Compound & System & Method & Remark & Ionization potential [eV] \\
\hline
In3Al2GaSe6 & sheet, uniaxial strain of +1.5% parallel to the shortest primitive vector & LDA & doubtful & 6.23 \\
Hf2Se3S & sheet & PBE & - & 5.66 \\
Ga4TeSeS2 & sheet & LDA & doubtful & 5.53 \\
SnO & sheet, -1.5% uniaxial strain along a shortest lattice vector & MS2 & - & 5.75 \\
HfZrSnSe6 & sheet, on the lattice of HfZrTiSe6 & HSE06 & - & 6.05 \\
PtS2 & sheet & PBEsol & - & 6.35 \\
SnSe & sheet, in-plane εxx = εyy = -2% & HSE06@PBE & - & 4.32 \\
W3MoS7Te & sheet, -1.2% biaxial strain in its plane & r2SCAN & doubtful & 5.40 \\
PtPdSe2S2 & sheet, uniaxial strain of +0.5% parallel to the shortest primitive vector & HSE06@PBE & doubtful & 6.39 \\
PbSnCl4 & sheet & HSE06@PBE & - & 7.44 \\
HfSeS & sheet & LDA & doubtful & 6.02 \\
BiTeCl & sheet, -0.8% uniaxial strain along a shortest lattice vector & PBEsol & doubtful & 5.83 \\